We ran optB88-vdW on BiAsSeTe2 (space group R3m) and found that its bulk modulus B is 31 GPa. When Al8Se5S3 (space group P3m1) is calculated with PET-OMat-S+D3(BJ) (machine-learned potential), the bulk modulus B is 31 GPa.